Simulation summary

compound	system	method	remark	⁷⁵As isotropic hyperfine coupling constant a_iso [MHz]	⁷⁵As anisotropic hyperfine constant b (A∥ = a + 2b) [MHz]
cubic GaAs	complex formed by Si replacing Ga and O replacing As, charge -1, spin 1/2, about Cs symmetry, nucleus: As with 4 Ga at 2.43 to 2.55 Å, 2.55 Å from the atom with the most spin, mean of 2 alike	r²SCAN on HSE06 geometries	this charge is never the stable one; the isotropic part lacks core polarization; in a test radical the isotropic part was over 25% off the all-electron value	71.6	6.97
c-Si	complex formed by a substitutional S dopant and a substitutional As dopant, charge 0, spin 1/2, about Cs symmetry, nucleus: As with 3 Si at 2.37 Å, part of the defect, 4.01 Å from the atom with the most spin	r²SCAN on HSE06 geometries	the cell is far too small for this state; rough, as it's sensitive to the k-mesh; the isotropic part lacks core polarization; in a test radical the isotropic part was over 25% off the all-electron value	114	0.83
diamond-cubic Ge	As-vacancy complex, at the measured lattice, charge -2, spin 1/2, about Cs symmetry, nucleus: As with 3 Ge at 2.47 to 2.48 Å, part of the defect, 3.52 Å from the atom with the most spin	r²SCAN on HSE06 geometries	probably depends on the cell's size; sensitive to the k-mesh; the isotropic part lacks core polarization; in a test radical the isotropic part was over 25% off the all-electron value	3.09	0.65
hexagonal GaN	complex formed by P replacing N and As replacing N, charge +1, spin 1/2, about C1 symmetry, nucleus: As with 4 Ga at 2.29 to 2.35 Å, part of the defect and with the most spin	PBEsol on HSE06 geometries	the isotropic part lacks core polarization; in a test radical the isotropic part was over 25% off the all-electron value	104	110